rhombohedral Bi$_2$Te$_3$ [R$\bar{3}$m, No. 166], Cd replacing Bi
functional: HSE06 + a hydrogenic model with r2SCAN's band mass
remark: spin-orbit coupling matters here, and is left out; this method missed its lab check
acceptor ionization energy (0/−): 0.00 eV
E$_{CBM}$ - E(0/−): 0.86 eV

bixbyite In$_2$O$_3$, Au replacing In, indium site having 6 oxygen neighbours, mean distance 2.18 Å, excess of spin-up over spin-down worth 1 μB at charge +1 and 0 μB at charge 0, charge 0 relaxed to a metastable form
functional: HISS + one-dimensional multiphonon theory with HSE06 coupling
remark: one charge is never the lowest (negative U); other routes probably dominate; such values missed their lab check badly, and real capture can be far faster
electron capture cross-section σ$_n$ at 300 K via direct multiphonon emission, defect charge q = +1 before capture: 2.5e-15 cm²

gas-phase conversion of Al(NH$_2$)Cl$_2$ to Al(NH$_2$)$_2$Cl via protonolysis by NH$_3$ with release of HCl
functional: collision-limit rate theory on PW6B95-D3(BJ)//ωB97X-D3(BJ)
remark: the same calculation in ωB97M-V missed its lab check on rates; no saddle was found, and the real rate may be far lower; the pair may be trapped as a complex
base-10 logarithm of an upper limit to the limiting high-pressure rate constant k$_∞$ in cm³ molecule⁻¹ s⁻¹ at 100 °C: -18.9
base-10 logarithm of an upper limit to the limiting high-pressure rate constant k$_∞$ in cm³ molecule⁻¹ s⁻¹ at 200 °C: -16.8
base-10 logarithm of an upper limit to the limiting high-pressure rate constant k$_∞$ in cm³ molecule⁻¹ s⁻¹ at 300 °C: -15.4
base-10 logarithm of an upper limit to the limiting high-pressure rate constant k$_∞$ in cm³ molecule⁻¹ s⁻¹ at 400 °C: -14.4

TiSi2 [Fddd], dissolved Be, rich limits set by the pure elements or spontaneous vacancies, ignoring other compounds
functional: RPBE on r2SCAN geometries
remark: the same calculation in r2SCAN missed its lab check
equilibrium activation energy for diffusion by the Si vacancy mechanism, relative to its most stable site (Ti-rich limit): 2.22 eV
equilibrium activation energy Q for diffusion via Si vacancies in the Si-rich limit, measured from its lowest-energy site: 3.12 eV

adsorbate-free β-Si$_3$N$_4$(10$\bar{1}$0), surface Si atom (bonded to 3 N, and to C of the adsorbate; 0.5 Å above the adsorbate-free surface's top heavy atom; one of 2 alike) beside reacted InMe3 (split into CH3In (on N) and 2 × CH3 (on Si)), coverage = 0.76/nm2
functional: PBEsol ΔSCF on r2SCAN+rVV10 geometries
remark: its lab check passed, but had no case like this; other products may be lower
Si 2p3/2 core-level binding energy (CLBE, from the surface's pre-adsorption vacuum level, aligned to one measured peak): 107.35 eV
XPS chemical shift of Si 2p3/2 from the substrate component: 0.08 eV

Al vacancy close to the Si$_3$N$_4$/Al$_{0.25}$Ga$_{0.75}$N interface for the two polar orientations of Al$_{0.25}$Ga$_{0.75}$N, d = 5.8 Å from interface 1 on the Al$_{0.25}$Ga$_{0.75}$N side, metal-polar Al$_{0.25}$Ga$_{0.75}$N (0001) contacting Si$_3$N$_4$, 4×N coordination
functional: hybrid DFT (HSE06)
remark: one site in one model; this method missed its lab check
E(-1/-2) − E$_V$, with E$_V$ of amorphous Si$_3$N$_4$: 0.82 eV
E$_C$ − E$_t$ (-1/-2, a-Si$_3$N$_4$): 3.62 eV

oxygen vacancy (V_O) close to the interface of arsenic-terminated In$_{0.5}$Ga$_{0.5}$As(001) with Al$_2$O$_3$, 3.6 Å into the amorphous Al2O3 from interface 2, the lower As-terminated (001) face of In0.5Ga0.5As against Al2O3, at a site bonded to 3 Al
functional: DFT (r2SCAN)
remark: one site in one model; a metastable level in HSE06; includes a wider rearrangement of the stack; not converged with the cell's size; the same calculation in HSE06 missed its lab check
defect transition level (+1/0) above E$_V$ of In$_{0.5}$Ga$_{0.5}$As: 0.07 eV

P solute at the Σ7(321)[$\bar{1}$11] STGB of fcc Cu, solute swapped for a Cu atom 1.1 Å from the plane of the boundary, one per 0.96 nm² of boundary area
functional: DFT (r2SCAN)
remark: this method missed its lab check
dopant or impurity segregation energy, bulk Cu substitutional site as zero (negative if trapped): -0.46 eV

freestanding Hf$_{0.5}$Zr$_{0.5}$O$_2$ membrane with (100) faces and 6 cation layers, derived from the polar oIII polymorph (Pca2_1), clean slab, biaxial strain of +3%, polar axis along c, alternating Hf/Zr layers
functional: one-shot HSE06 on r2SCAN+rVV10 orbitals and geometries
remark: not checked against measurements; it may have no barrier to the lower form; only metastable; the k-mesh can miss a band edge
electron affinity (EA) based on the bulk conduction band edge, on the face with positive polarisation charge: 2.62 eV

O interstitial in amorphous In-Ga-Zn-O (In:Ga:Zn = 10:1:1)
functional: hybrid DFT (HSE06)
remark: a learned potential made the glass; not checked against measurements, and a related check on crystals missed
standard deviation among sites of the thermodynamic charge transition level (0/-2): 0.19 eV

gas-phase conversion of Al(CH$_3$)ClF to AlClF$_2$ via protonolysis by HF with release of CH$_4$
functional: transition-state theory with Eckart tunneling on r2SCAN-D4//ωB97X-D3(BJ)
remark: the same calculation in ωB97M-V missed its lab check on rates; overstated, as the saddle lies below the reactants
log10(k$_∞$/cm³ molecule⁻¹ s⁻¹) at 100 °C: -9.4
log10(k$_∞$/cm³ molecule⁻¹ s⁻¹) at 200 °C: -9.8
log10(k$_∞$/cm³ molecule⁻¹ s⁻¹) at 300 °C: -10.2
log10(k$_∞$/cm³ molecule⁻¹ s⁻¹) at 400 °C: -10.6

adsorbate-free Al(111), band of the umbrella of CH3 bonded to Si (2 modes per cell) at the reacting site after the step SiMe3* → SiMe2* + Me* (earlier: SiMe3(NMe2) dissociates at its bond to NMe2), simulation cell of 1.1 nm²
functional: DFT (PBEsol)
remark: not checked against measurements; the product may have lower forms
I$_{IR}$ per cell (E ⊥ surface): 2.1 km/mol

tetragonal (P42/nmc) Hf0.5Zr0.5O2 with Sr on 6.25% of the cation sites and Ta on 12.5% of the cation sites, stress-free, one quasi-random Hf13Zr13Ta4Sr2O64 cell
functional: r2SCAN+rVV10
remark: the tetragonal cell is distorted, and is tetragonal only on average
Z*(Ta), mean: 6.29 e
Z*(Hf), mean: 5.32 e
Z*(Zr), mean: 5.41 e
Z*(Sr), mean: 2.60 e
Z*(O), mean: -2.65 e

HfSi$_2$ [Cmcm, No. 63], Hf–vacancy pair on the Si sublattice
functional: RPBE
remark: the same calculation in r2SCAN missed its lab check on diffusion in compounds; the path runs obliquely to this direction
migration energy along a: 1.26 eV
Q$_a$ (E$_f$ + E$_m$), stoichiometric crystal at 300 °C: 4.88 eV
migration barrier along the a axis relative to the lowest metastable state on the path: 1.11 eV

amorphous SiO2 with 4.1 F per nm², etch step (*O)SiF3 + Cl2(g) → *OCl + SiClF3(g) (Cl2 breaking the last Si-O back bond; once the site has reacted with 2 HF), at a site where one Si atom starts bonded to F at 1.56, F at 1.57, F at 1.57, O at 1.60 Å, 1.45 nm² cell
functional: ωB97M-V//r2SCAN+rVV10 with a CCSD(T) cluster correction
remark: r2SCAN+rVV10 missed its lab check on barriers; a lower path may exist; one patch of a glass that a learned potential made; one site of one small amorphous model; the surface is metastable, as it has a lower form
E(TS) − E(adsorbed state): 3.59 eV
energy of the transition state relative to the isolated reactants: 3.35 eV
activation energy of the reverse reaction, measured from the adsorbed products: 1.77 eV
overall barrier including desorption (largest rise from any state to a later one): 3.59 eV

reaction Ni(CH2CHCH2)* → Ni* + CH2CHCH2* on Si-terminated NiSi2(111) precovered with 15.6 Ni per nm², A = 1.15 nm²
functional: harmonic transition-state theory on RPBE//rev-vdW-DF2
remark: the saddle has no imaginary mode on a rigid slab; DFT didn't follow the whole path
log10(k$_f$/s⁻¹) at 200 °C: -2.9
log10(k$_f$/s⁻¹) at 300 °C: -0.3
log10(k$_f$/s⁻¹) at 400 °C: 1.5
log₁₀(k_−1/s⁻¹), reverse step, per site with θ = 1 for each reacting adsorbate, T = 300 °C: 6.5